{"compound": "Cs2SCl6", "space_group": "Fm-3m", "method": "PBEsol", "calculated band gap [eV]": 2.29}
{"compound": "rhombohedral LuTl2InCl6", "space_group": "R3", "system": "with the lattice vectors of ScTl2InCl6", "method": "PBEsol", "mean distance to the nearest neighbour [Å]": 2.712, "mean distance from the Lu site to its 6 nearest neighbours [Å]": 2.563}
{"compound": "tetragonal GaBP2", "space_group": "P-4m2", "system": "ε_[001] = +1%, uniaxial", "method": "GLLB-SC", "calculated smallest direct gap [eV]": 1.220}
{"compound": "trigonal LaCuS2", "space_group": "P3m1", "system": "under an applied pressure of 2 GPa", "method": "r²SCAN+D3(BJ)", "static permittivity": 14.0}